First-principles data

At the MS-B86bl level, a (1 0 0) slab of ordered CdS0.6Te0.4 (Imm2) (film thickness 8.6 Å) (remark: doubtful: it includes the strain energy of another functional's geometry) shows a surface energy of 0.19 J/m². According to PET-MAD-S 1.6 (machine-learned potential), a (0 1 0) slab of intermetallic BaZnGa (Pnma) (film thickness 9.7 Å) has a surface energy of 0.52 J/m². At the r2SCAN+SOC level, the (110) surface of Y5Pd4In (P4/mmm) (9.9 Å film) (remark: doubtful: it includes the strain energy of another functional's geometry) shows a surface energy of 1.09 J/m². At the r²SCAN level, the (11-20) surface of V3Cr4 (R3m) (10.1 Å film) shows a surface energy of 3.23 J/m².